compound, symmetry, method, magnetic moment [Bohr magnetons per atom]
Rb3SeS2, P-62m, r²SCAN+rVV10, 0.0